First-principles data

| Compound | System | Functional | Remark | Isotropic ⁷⁵As hyperfine coupling a [MHz] | Axial ⁷⁵As hyperfine coupling b (A∥ = a + 2b) [MHz] |
|---|---|---|---|---|---|
| zinc blende gallium(III) arsenide | C–vacancy defect pair (C_As–v_As), charge -1, spin 1/2, about C1 symmetry, nucleus: As with 4 Ga at 2.44 to 2.51 Å, 2.48 Å from the atom with the most spin | r2SCAN on HSE06 geometries | this charge is never the stable one; the isotropic part lacks core polarization; in a test radical the isotropic part was over 25% off the all-electron value | 123 | 18.2 |
| bixbyite indium sesquioxide | As on the O site (As_O), charge +2, spin 1/2, about C1 symmetry, nucleus: As with 1 O at 1.79 Å and 3 In at 2.43 to 2.76 Å, part of the defect and with the most spin | PBEsol on HSE06 geometries | this charge is never the stable one; the isotropic part lacks core polarization; in a test radical the isotropic part was over 25% off the all-electron value | -20.6 | 195 |